Calculated properties

Task: estimate the rev-vdW-DF2 result for Al(CH3)3 adsorbed on CH3-precovered Rh(211) with 7.5 CH3 per nm² (surface cell area 1.07 nm²) (remark: an adsorbed state may be short-lived; it may split as it lands).
Answer: net Bader charge on the adsorbate -0.01 e, work function change on adsorption 0.21 eV and highest harmonic wavenumber of the adsorbate 3011 cm-1